Simulation summary

CuPt-ordered AsGa2Sb, point defect Sn(Sb), 25% Sn substitution by LDA => density of states within about 0.4 eV of the Fermi energy 0.162 states/eV per atom
PtGa2 (I4/mmm), under -0.8% of biaxial strain in the (001) plane by AM05 => density of states within about 0.4 eV of the Fermi energy 0.382 states/eV per atom